DFT results

crystal; space group; method; remark; result
AuAl; P6̄m2, #187; LDA; -; "density of states within about 0.2 eV of the Fermi level 0.285 states/eV per atom; mean Fermi velocity 11.49 10⁵ m/s"
Zn₃SSe₂; Immm, #71; HSE06; doubtful: it includes the strain energy of another functional's geometry; formation energy -0.57 eV/atom